At the DFT (r2SCAN) level, monoclinic PuNaCsO3 (P21/m) shows a site moments (Pu) of 3.51 μB.

According to r2SCAN+rVV10, tetragonal EuPbTe2 (P4/mmm) has a magnetic moment of 0.00 μB/atom.